First-principles data

At the ωB97X-D3(BJ) level, gaseous Ti(CH3)Cl2I shows a dipole moment μ of 1.67 D. According to ωB97X-D3(BJ), gaseous Ta(PH2)Br4 has a dipole moment μ of 0.86 D. At the ωB97M-V without VV10//ωB97X-D3(BJ) level, gaseous GaCl2(hfac) (name: dichloro(hexafluoroacetylacetonato)gallium) shows a μ of 3.00 D. At the ωB97M-V without VV10//ωB97X-D3(BJ) level, gaseous CoCl2(thf) (name: dichloro(tetrahydrofuran)cobalt) shows a μ of 6.87 D.